Simulation summary

Ir3CdSb3S5 (R3, no. 146) / r²SCAN+rVV10 / net moment 0.00 μB/atom
RbBH4 (Fm-3m, no. 225) / r²SCAN+rVV10 / net moment 0.00 μB/atom